Simulation summary

| Crystal | Symmetry | System | Theory | Remark | Substitution energy [eV] |
|---|---|---|---|---|---|
| famatinite-type Cu3AsSe4 | - | Pd dopant on an As site, 1 out of 4 | PET-OMat-S (machine-learned potential) | - | 0.22 |
| orthorhombic Ba-Au-Ag-Ga compound Ba2Au3AgGa4 | C222 | Ca dopant on a Ba site, 1 out of 6 | r²SCAN | - | 0.18 |
| tetragonal Mg2CdZn2O5 (magnesium cadmium zinc oxide) | I-4m2 | Li dopant on a Cd site, 1 out of 5 | r²SCAN | doubtful | 0.33 |
| trigonal Ta2Nb4C3N3 | P-3m1 | S dopant on a N site (next to 6 Ta), 1 out of 12 | r²SCAN | - | 2.08 |
| tetragonal Y-Pd-In compound YPd9In2 | P4/mmm | Ag dopant on a Pd site (site 4 of 4), 1 out of 18 | r2SCAN+rVV10 | doubtful: it includes the strain energy of another functional's geometry | 0.23 |
| GaAl3PAs3 | P3m1 | Ge substituting for P, 1 in 4 | r²SCAN | - | 2.37 |
| NbMoN | P3m1 | Sn substituting for Nb, 1 in 9 | r²SCAN | - | 2.50 |
| cubic Rh6Al2B (rhodium aluminum boride) | Fm-3m | In dopant on an Al site, 1 out of 8 | HSE06 | - | 1.04 |
| 1T'-TaTe2 | - | Bi dopant on a Te site (site 3 of 3), 1 out of 18 | HSE06+D3(BJ) | - | 1.28 |
| ε-InSe | P-6m2 | Sn substituting for Se (site 1 of 2), 1 in 16 | MACE-MPA-0 (machine-learned potential) | doubtful: it includes the strain energy of another functional's geometry | 2.00 |
| trigonal In2GaP2As | P-3m1 | Sn dopant on an As site, 1 out of 4 | PBEsol+D3(BJ) | doubtful: it includes the strain energy of another functional's geometry | 0.23 |
| trigonal CV2 | P-3m1 | Sn dopant on a vanadium site, 1 out of 18 | vdW-DF3-opt1 | - | 3.13 |
| tetragonal K2AuBr4 (potassium gold bromide) | P4/mmm | Ca dopant on a K site, 1 out of 8 | optPBE-vdW | doubtful: it includes the strain energy of another functional's geometry | -1.52 |
| tetragonal Ag2CuSbS4 | I-42m | Se dopant on a S site, 1 out of 16 | optPBE-vdW | doubtful: it includes the strain energy of another functional's geometry | 0.27 |
| monoclinic Ba-Hg-In compound Ba3Hg10In | C2/m | Au dopant on a Hg site (10-fold site), 1 out of 20 | HSE06 | - | -0.06 |
| orthorhombic LaScO3 | Pnma | S dopant on an O site (4-fold site), 1 out of 24 | LDA | doubtful: it includes the strain energy of another functional's geometry | 4.17 |
| tetragonal La-Y-Sc compound La3Y12Sc | P4/mmm | Sr dopant on a La site (site 2 of 2), 1 out of 6 | r²SCAN | doubtful: it includes the strain energy of another functional's geometry | 0.70 |
| La3Rh9P2 | P-3m1 | As substituting for P, 1 in 4 | r²SCAN | - | 1.21 |
| triclinic Y3CuO6 (yttrium copper oxide) | P-1 | Lu dopant on an Y site (6-fold site), 1 out of 9 | PBEsol | - | 0.16 |
| tetragonal Ba-Zn-Ga compound BaZn2Ga6 | P4/mmm | Li dopant on a Ga site (10-fold site), 1 out of 24 | PET-OMAD-S (machine-learned potential) | - | -0.79 |
| double perovskite Ba2CaReO6 | I4/m | Tc dopant on a Re site, 1 out of 4 | HSE06 | doubtful: it includes the strain energy of another functional's geometry | 0.88 |
| orthorhombic Ta-Nb-W-Mo compound TaNbWMo | Cmm2 | Mn dopant on a Ta site, 1 out of 9 | PBEsol | doubtful | 0.32 |
| L12 NbRu3 | Pm-3m | Au substituting for Ru, 1 in 24 | optB86b-vdW | doubtful: it includes the strain energy of another functional's geometry | -0.14 |
| hexagonal WSi2 | P6_222 | Br dopant on a Si site, 1 out of 18 | PBEsol | - | 5.09 |
| rhombohedral CuInS2 (copper indium sulfide) | R3m | Cl dopant on a S site (next to 1 Cu and 3 In), 1 out of 14 | N12 | - | 0.94 |
| triclinic RbBr2Cl | P-1 | I dopant on a Br site (4-fold site), 1 out of 12 | SG4 | - | -0.14 |
| black P | Cmce | Bi substitutional, 1 out of 24 | HSE06+D3(BJ) | doubtful: it includes the strain energy of another functional's geometry | 0.71 |
| L12 Ni3Si | - | Pt dopant on a Ni site, 1 out of 24 | SOGGA | doubtful: it includes the strain energy of another functional's geometry | 0.20 |
| orthorhombic Cu2CdSnSe2Te2 | Fmm2 | I dopant on a Te site, 1 out of 8 | PET-OMat-S (machine-learned potential) | - | 0.16 |
| monoclinic Y2IrSi2 (yttrium iridium silicide) | C2/m | Ge dopant on a Si site (next to 1 Ir, 1 Si and 7 Y), 1 out of 12 | HSE06 | doubtful: it includes the strain energy of another functional's geometry | -0.10 |
| monoclinic K3NaAu2Sb2 (potassium sodium gold antimonide) | Pm | Cd dopant on an Au site, 1 out of 8 | r2SCAN+rVV10+SOC | doubtful: it includes the strain energy of another functional's geometry | 0.72 |
| orthorhombic PdAgO3 (palladium silver oxide) | Cmmm | C dopant on an O site (3-fold site), 1 out of 18 | LDA | doubtful: it includes the strain energy of another functional's geometry | 4.13 |